Computed values

With r²SCAN, we obtain for YScB$_4$ in P6/mmm a lattice parameter along the a axis of 3.215 Å and a c of 7.414 Å. With r2SCAN+rVV10, we obtain for Pt$_2$Ni$_3$Al$_5$ (101) in P4/mmm (t$_{film}$ = 5.8 Å) a calculated VBM–CBM gap of 0.00 eV. Calculations on Rb$_2$PdP$_2$ in Cmcm with HSEsol yield a calculated E$_g$ (direct) of 2.067 eV. Calculations on the (001) surface of K2CdGeSe4 in I-42m (6.8 Å film) with HSE yield an electron affinity of 5.10 eV. Calculations on the (100) surface of TiV3 in P4/nmm (8.9 Å film) with vdW-DF-C09 yield a mean density of states in a window of roughly ±0.2 eV centred on E$_F$ of 1.278 states/eV per atom. With rVV10, we obtain for Sb$_2$S$_2$Te in R3m (remark: without LO-TO splitting) a maximum zone-center phonon frequency (no LO-TO splitting) of 234 1/cm. Calculations on Cs$_2$SiH$_6$ in Fm$\bar{3}$m with HSE yield an effective mass of electrons of 0.43 m₀. Calculations on Rb$_2$LiCdF$_6$ in Fm$\bar{3}$m with HSE (remark: doubtful: the average over energy may be far from the value at the Fermi level itself, and can even change the other way) yield a mean density of states in a window of roughly ±0.4 eV centred on E$_F$ of 0.426 states/eV per atom. With r2SCAN+D3(BJ), we obtain for a neutral vacancy on the Si sublattice ($\mathrm{V_{Si}}$) in YAuSi in P6$_3$mc (24-atom supercell) a mean density of states in a window of roughly ±0.4 eV centred on E$_F$ of 0.402 states/eV per atom. With HISS, we obtain for the (001) surface plane of aluminium phosphide (AlP) in P4$_2$/mnm (t$_{film}$ = 7.8 Å) an electron affinity of 3.42 eV. Calculations on a 2D sheet of ordered Hf$_{0.8}$Zr$_{0.2}$SSe in Cm (layer count 1) with HSE06+D3 (remark: doubtful) yield an ionisation energy of 6.32 eV. Calculations on the (10-10) surface of LaIr2PdAl4 in R-3m (4.9 Å film) with BLYP yield a vacuum work function of 3.11 eV. With MS-PBEl, we obtain for a substitutional Ni impurity at the Pt site ($\mathrm{Ni_{Pt}}$) (4-fold site) in Y$_2$Pt$_3$ZnGa$_4$ in C222 (substituted fraction x = 1/9) (remark: doubtful: it includes the strain energy of another functional's geometry) an energy of substitution of 1.14 eV. Calculations on a substitutional P impurity at the Se site ($\mathrm{P_{Se}}$) (4-fold site) in triiron tetraselenide (Fe$_3$Se$_4$) in R$\bar{3}$ (substituted fraction x = 1/16) with N12 yield a net magnetic moment of the simulation cell (spin only) of 15.23 μB and a largest atomic spin magnetic moment of 1.395 μB. With HSE, we obtain for the (11-20) surface of Hf2ZrNbN3 in R3m (6.3 Å film) (remark: doubtful: it includes the strain energy of another functional's geometry) a surface energy per unit area of 2.28 J m-2. With LC-ωPBE, we obtain for a substitutional In impurity at the Mg site ($\mathrm{In_{Mg}}$) in magnesium metavanadate (MgV$_2$O$_6$) in C2/c (substituted fraction x = 1/4) a calculated largest spacing between adjacent energy levels near the Fermi level of 4.746 eV, a net magnetic moment of the simulation cell (spin only) of 1 μB and a largest atomic spin magnetic moment of 0.358 μB. Calculations on V$_4$Co$_5$RhPt$_2$ in Cm with MACE-MPA-0 (machine-learned potential) yield an incompressibility of 209 GPa. With LDA, we obtain for a neutral C-on-N antisite in Ti8C3N2 in C2/m (26-atom cell, from the pure elements) (remark: doubtful: it includes the strain energy of another functional's geometry) an E$_f$ of 2.71 eV. Calculations on Sn substituting for As (site 2 of 3) in SrPt4As6 in C2/c (1 in 24) with LDA yield a calculated energy gap between occupied and unoccupied states of 0.000 eV. With r²SCAN, we obtain for a substitutional Si impurity at the Ga site ($\mathrm{Si_{Ga}}$) (site 1 of 2) in ordered Ga$_{0.4}$Al$_{0.6}$P in R3m (with 16.7% silicon) a lattice parameter along the a axis of 3.855 Å, a c of 47.08 Å, an avg. dopant–NN distance (4 neighbors) of 2.278 Å and a change in average atomic volume of -0.712 %. With r²SCAN, we obtain for ordered Ta$_{0.5}$Nb$_{0.5}$Se$_4$ in P422 a lattice parameter along the a axis of 5.961 Å, a c of 6.447 Å, a density ρ of 6.564 g/cm3, a mean NN distance of 2.566 Å and a minimum atomic pair distance r$_{min}$ of 2.537 Å. With GGA-PBEsol, we obtain for SrGeN$_2$ in P2$_1$/c a calculated VBM–CBM gap of 2.65 eV. With rev-vdW-DF2, we obtain for a substitutional Te impurity at the I site ($\mathrm{Te_{I}}$) in La$_2$GeI$_2$ in R$\bar{3}$m (with 12.5% tellurium) (remark: doubtful: the moment doesn't fit the electron count, so bands are partly filled on this k-mesh) a net magnetic moment of the simulation cell (spin only) of 0.592 μB and a largest atomic spin magnetic moment of 0.094 μB. With HSE, we obtain for the (11-20) surface of BaV2F6 in P-31m (5.5 Å film) (remark: not the ground state) a mean NN distance of 2.063 Å, a geometric slab thickness excluding atomic radii of 4.420 Å and a minimum atomic pair distance r$_{min}$ of 1.962 Å. Calculations on W3MoS8 in Pm with rev-vdW-DF2 yield an average volume per atom of 17.9 Å^3/atom. Calculations on Al on the Ga site (next to 1 Ga, 1 S and 2 Te) in a sheet of Ga3SSeTe (16.7% Al doping) with MVS (remark: doubtful) yield an ionisation energy of 5.95 eV. With PBEsol+D3(BJ), we obtain for ordered Cd$_{0.5}$Zn$_{0.5}$S$_{0.25}$Se$_{0.75}$ in R3m a calculated largest spacing between adjacent energy levels near the Fermi level of 0.672 eV and a calculated energy gap between occupied and unoccupied states of 0.672 eV. Calculations on BaCa$_2$Zn$_2$Ga$_2$ (11$\bar{2}$0) in R$\bar{3}$m (t$_{film}$ = 11.4 Å) with r2SCAN+SOC yield a mean density of states in a window of roughly ±0.2 eV centred on E$_F$ of 0.503 states/eV per atom. Calculations on Ba$_2$Ag$_5$BiS$_6$ in C2/m with GGA-PBEsol yield an incompressibility of 61 GPa. With r2SCAN+SOC, we obtain for WRh$_3$ in P6$_3$/mmc a mean density of states in a window of roughly ±0.2 eV centred on E$_F$ of 0.733 states/eV per atom. Calculations on Sc$_2$InF$_7$ in Cmmm with HSE yield a median optical excitation energy of 10.02 eV. With r2SCAN+SOC, we obtain for a substitutional In impurity at the Ir site ($\mathrm{In_{Ir}}$) (13-fold site) in Ir$_3$Si in I4/mcm (substituted fraction x = 1/24) (remark: doubtful: it includes the strain energy of another functional's geometry) an energy of substitution of 1.24 eV.